DFT results

Q: What does PET-MAD-S 1.6 (machine-learned potential) give for InAl4N5 (space group Imm2) (-1% biaxial strain in the (001) plane)?
A: The Tr(κL)/3 at 300 K is 80.36 W/mK and the Tr(κL)/3 at 300 K with zero isotopic mass variance is 80.68 W/mK.

Task: estimate the PET-MAD-S 1.6+D3(BJ) (machine-learned potential) result for In7AlSb8 (space group No. 216).
Answer: Tr(κL)/3 at 300 K 10.36 W/mK and Tr(κL)/3 at 300 K with zero isotopic mass variance 10.41 W/mK